DFT results

| Crystal | Symmetry | Case | Theory | Remark | Result | expt. |
|---|---|---|---|---|---|---|
| Zn2SSe | P3m1 | -0.75% uniaxial strain along [0001] | GGA-PBE | - | ΔE vs. the undeformed cell 0.545 meV atom⁻¹; stress along the uniaxial loading direction (positive for tension) -0.832 GPa | - |
| ZnSnPSb | Pmm2 | - | GGA-PBE | - | mean atomic volume 27.6 Å³/atom | - |
| HfZrC2 | P4/mmm, No. 123 | -3% [100] uniaxial strain | PET-OMAD-S (machine-learned potential) | without LO-TO splitting | highest optical phonon frequency at Γ 548 cm-1 | - |
| Sr2TiSnO6 | P4/mmm | - | GGA-PBE | - | lowest optical-branch frequency at the BZ center (negative for an imaginary mode) -229.5 cm-1; relative permittivity εr (electronic contribution, averaged over directions) 5.005; static refractive index n(0) averaged over directions 2.237; birefringence (ne − no) 0.046 | - |
| Fe2SSe | P4mm, No. 99 | - | rev-vdW-DF2 | - | a-axis lattice constant 3.615 Å; lattice parameter c 5.205 Å; density 5.436 g/cm3; ⟨dNN⟩ 2.194 Å | - |
| HfZrO4 | P-4m2 | +1.5% biaxial strain in the (001) plane | GW (G0W0@PBE) | - | computed bandgap 5.61 eV | - |
| Bi2FeAlO6 | R3, No. 146 | - | PW91 | doubtful | hole effective mass (harmonic mean over directions) 4.489 mₑ | - |
| In3NPAs | P3m1, No. 156 | (0001) in-plane biaxial strain of +4.5% | PET-OMAD-S (machine-learned potential) | - | mean atomic volume 24.2 Å³/atom | - |
| ZnSnO2 | P4mm, No. 99 | - | MACE-MPA-0+D3(BJ) (machine-learned potential) | doubtful: the cell is unstable against strain in DFT | second-order elastic constant C11 101.2 GPa; second-order elastic constant C12 63.91 GPa; second-order elastic constant C13 6.48 GPa; second-order elastic constant C33 17.65 GPa; second-order elastic constant C44 -1.98 GPa | - |
| GeSi7 | R3m, No. 160 | (0001) in-plane biaxial strain of -0.75% | GFN1-xTB (tight binding) | - | computed bandgap 0.42 eV | - |
| marcasite-type iron diselenide | - | - | SevenNet-l3i5 (machine-learned potential) | - | ΔEf -0.38 eV per atom | formation enthalpy -108.7 kJ/mol (298 K) |
| vacancy-ordered double perovskite cesium hexachlorotungstate(IV) | Fm-3m, No. 225 | - | r²SCAN | - | bulk modulus B 12 GPa | - |
| PtNi3SnSi | P3m1 | - | SevenNet-l3i5 (machine-learned potential) | - | second-order elastic constant C11 176.5 GPa; second-order elastic constant C12 273.6 GPa; second-order elastic constant C13 126.5 GPa; second-order elastic constant C33 129.2 GPa; second-order elastic constant C44 -37.34 GPa | - |
| CdSTe4 | Pmn21 | - | GGA-PBEsol | - | average DOS within approximately ±0.4 eV of the Fermi level 0.546 states/eV per atom | - |
| Cu5ZnP2BiAs | Amm2, No. 38 | - | GGA-PBEsol | - | ΔEf 0.14 eV per atom | - |
| PbLa2TiO6 | R-3, No. 148 | pressure: 4.5 GPa | PBE0 | - | computed minimum vertical band gap 3.876 eV | - |